DFT results

Compound; System; Method; Remark; Bond length Ni-H [Å]; Shortest bond length Ni-Si [Å]; Longest bond length Ni-Si [Å]; Bond length Ni-Si (to the adsorbate) [Å]
clean (010)-oriented NiSi surface (Pnma convention, b shorter than a and c); "surface Ni atom (bonded to H and 5 Si, and to Si of the adsorbate; 0.2 Å above the adsorbate-free surface's top heavy atom) beside reacted SiH3Cl (split into SiH3 (on Ni and Si) and Cl (on Si)), surface coverage 0.89 nm⁻²"; r2SCAN+rVV10; "the thin slab distorts; the surface is metastable, as it has a lower form; other products may be lower"; 1.60; 2.32; 2.64; 2.32